Computed values

We ran r2SCAN-L on Ta3Mo4 in R3m (remark: doubtful: it includes the strain energy of another functional's geometry) and found that its structural energy difference relative to the I4/mmm form is 56.72 meV per atom.

When tetragonal CaO2 in I4_1/amd is calculated with LDA, the structural energy difference relative to the I4/mmm form is 725.0 meV per atom.